DFT results

crystal & space group & case & functional & remark & result & measured \\
\hline
SrCaInN & Cmcm, No. 63 & - & r2SCAN+SOC & - & ΔE$_{f}$ -0.77 eV/atom & - \\
SnClI & Pnma, No. 62 & point defect Br$_\text{Cl}$, 1 out of 8 & DD-r2SCANH & - & computed largest eigenvalue gap in the neighborhood of the Fermi level 3.444 eV; computed energy gap between occupied and unoccupied states 3.444 eV & - \\
NiIn$_{2}$(100) & Fddd, No. 70 & d$_{slab}$ = 7.9 Å & AM05 & - & vacuum work function 3.81 eV & - \\
AgCd$_{2}$GaSe$_{4}$ & I$\bar{4}$2m, No. 121 & - & PBEsol & - & hole effective mass (harmonic mean over directions) 0.121 m_e; G$_{H}$ 16.95 GPa; polycrystalline Young's modulus (Hill) 46.17 GPa; C11 70.47 GPa; C12 49.52 GPa & - \\
Ge$_{5}$Si$_{4}$C & R3m, No. 160 & - & LDA & doubtful: it includes the strain energy of another functional's geometry & ΔE$_{f}$ 0.28 eV/atom & - \\
MnGe & P6/mmm & (10-10) surface, 7.2 Å film & r2SCAN+rVV10 & doubtful: it includes the strain energy of another functional's geometry & γ$_{surf}$ 1.55 J m⁻² & - \\
HfTaSi(100) & P4/nmm, No. 129 & d$_{slab}$ = 11.3 Å & PBEsol & - & γ$_{surf}$ 2.67 J m⁻² & - \\
Sn$_{5}$CdTe$_{3}$Se$_{3}$ & P1, No. 1 & - & PBEsol & - & volume per atom 28.2 Å³/atom & - \\
Si$_{11}$C & P$\bar{4}$m2, No. 115 & point defect Cu$_\text{i}^{×}$, supercell size: 48 atoms & r²SCAN & - & DOS within ~0.4 eV of E$_{F}$ 0.105 states/eV per atom & - \\
CoNiCu & P4mm, No. 99 & - & optB88-vdW & - & DOS within ~0.2 eV of E$_{F}$ 1.066 states/eV per atom; electron spin polarization in an energy window around E$_{F}$ -66.51 %; maximum atom-resolved spin moment 1.623 Bohr magnetons & - \\
TaWSSe3 & Cm & Br substituting for Se (site 1 of 6), 1 in 12 & rev-vdW-DF2 & - & DOS within ~0.4 eV of E$_{F}$ 0.259 states/eV per atom & - \\
Pt3Si & Pnma & - & BEEF-vdW & doubtful: it includes the strain energy of another functional's geometry & ΔE$_{f}$ -0.48 eV/atom & Pt3Si (phase not stated): formation enthalpy -210.9 kJ/mol \\
Ta$_{8}$BiS$_{15}$ & R3m, No. 160 & - & rev-vdW-DF2 & - & DOS within ~0.4 eV of E$_{F}$ 0.483 states/eV per atom & - \\
Na$_{3}$ErCl$_{6}$(010) & P2$_{1}$/c, No. 14 & d$_{slab}$ = 3.6 Å & PBEsol & - & VBM depth below vacuum 6.67 eV & - \\
β-FeSi$_{2}$ & - & point defect Ni$_\text{Si}$ (site 2 of 2), 1 out of 16 & r²SCAN & doubtful: it includes the strain energy of another functional's geometry & substitutional energy 1.91 eV & - \\
TaMo$_{3}$ & P4/mmm, No. 123 & - & HSE12s & - & DOS within ~0.4 eV of E$_{F}$ 0.414 states/eV per atom & - \\
Hf$_{3}$Zn$_{3}$N & Fd$\bar{3}$m, No. 227 & point defect Ta$_\text{Hf}$, 1 out of 12 & r²SCAN & - & substitutional energy 0.63 eV & - \\
Co$_{2}$Pt(110) & I4/mmm, No. 139 & d$_{slab}$ = 7.4 Å & MEAM (force field) & - & γ$_{surf}$ 2.28 J m⁻² & - \\
Ba3SnCl2 & Immm & (100) surface, 9.5 Å film & PBEsol & - & DOS within ~0.2 eV of E$_{F}$ 0.268 states/eV per atom & - \\
ScNi$_{3}$Ga$_{2}$ & P6$_{3}$/mmc, No. 194 & - & MACE-MPA-0 (machine-learned potential) & - & lowest zone-centre optic mode frequency (negative when imaginary) 69.93 1/cm & - \\
MgRuNiGa(110) & F$\bar{4}$3m, No. 216 & d$_{slab}$ = 4.2 Å & optB86b-vdW & doubtful: it includes the strain energy of another functional's geometry & γ$_{surf}$ 1.61 J m⁻² & - \\
SrHOBr & P63mc & Cl substituting for O, 1 in 8 & r²SCAN & - & computed largest eigenvalue gap in the neighborhood of the Fermi level 2.591 eV; computed energy gap between occupied and unoccupied states 2.591 eV & - \\
ordered LiSr$_{0.5}$Ca$_{0.5}$MgSiN$_{3}$ & C2, No. 5 & - & PBEsol & - & CBM effective mass 0.38 m_e & - \\
Ta$_{2}$Se$_{9}$ & P$\bar{1}$, No. 2 & point defect V$_\text{Se}^{×}$ (site 4 of 9), supercell size: 44 atoms, chemical potential limit: Ta-rich & rVV10 & doubtful: the cell, or its vacuum, may be too small for this result & formation energy 0.04 eV & - \\
SrIn2N2 & P63/mmc & neutral In vacancy, 40-atom cell, from the pure elements & HSE06 & doubtful: it includes the strain energy of another functional's geometry & formation energy 4.64 eV & - \\
LiMgBN2 & I-4m2 & (100) surface, 7.6 Å film & PBEsol & - & computed min. direct gap 2.549 eV & - \\
Cu$_{2}$Sb$_{2}$S$_{5}$ & C2/m, No. 12 & isolated sheet, layer count 2 & r2SCAN+D3(BJ) & - & vacuum work function 5.97 eV & - \\
MgRh$_{2}$Pt & P4/mmm, No. 123 & point defect Pd$_\text{Rh}$, 1 out of 16 & LDA & - & DOS within ~0.4 eV of E$_{F}$ 0.885 states/eV per atom & - \\
NaBe4As3 & R-3m & neutral As vacancy (4-fold site), 32-atom cell & r²SCAN & - & net spin magnetization integrated over the cell 0.997 Bohr magnetons; maximum atom-resolved spin moment 0.166 Bohr magnetons & - \\
A15 Ti$_{3}$Pt & - & point defect Ir$_\text{Pt}$, 25% Ir-doped & PBEsol & - & DOS within ~0.4 eV of E$_{F}$ 1.236 states/eV per atom & - \\
SrMgS2O8 & R-3 & N substituting for O (3-fold site), 1 in 24 & PBEsol & - & net spin magnetization integrated over the cell 1 Bohr magnetons; maximum atom-resolved spin moment 0.494 Bohr magnetons & - \\
WRuCu$_{2}$Al$_{6}$(010) & Amm2, No. 38 & d$_{slab}$ = 4.3 Å & HISS+SOC & doubtful & DOS within ~0.2 eV of E$_{F}$ 0.238 states/eV per atom & - \\